First-principles data

We ran PBE on cubic RhMn3N [Pm-3m, #221] (remark: doubtful: a missing or small moment may come from starting with too little spin, or none) and found that its formation energy is -0.1 eV/atom.